NaBaSnSbO6 (space group F-43m) by HSE06 → net magnetization 0.00 μB per atom
Na6HgTe3 (space group P4/nmm, #129) by r2SCAN+rVV10 → theoretical density 4.03 g/cm3, cohesive energy 2.47 eV per atom
MgMoN2 (space group P63/mmc), (10-13) surface by r2SCAN → γ_surf 2.86 J m⁻²
LiGaZrSn2Ta2O13 (space group C222_1, #20) by HSE06 → calculated bandgap energy 4.16 eV
Mo3N4 (space group R-3m, #166) by r2SCAN → formation energy from the elements -0.45 eV per atom
AgCuGaBS4 (space group I-4), P on S's site by the study of a defect (r2SCAN+rVV10, against HSE06's band edges) → E_form (mid-gap Fermi level, growth conditions favoring the defect) 1.00 eV, acceptor-related photoluminescence band maximum ħω_max 1.55 eV
AlNbS2I5 (space group C2/m) by rev-vdW-DF2 → cell volume per atom 33.7 Å^3/atom
LiMg10O9(OH)F2 (space group R-3m), (0001) surface, against: CdTe by r2SCAN+rVV10 → IE (semilocal DFT) 8.38 eV, depth of the conduction band minimum below the vacuum level in semilocal DFT 3.01 eV